DFT results

Cd5HgTe6 (P31m) by revTPSS (remark: doubtful: it includes the strain energy of another functional's geometry) => energy of mixing from HgTe and CdTe in the P63mc structure 2.080 meV/atom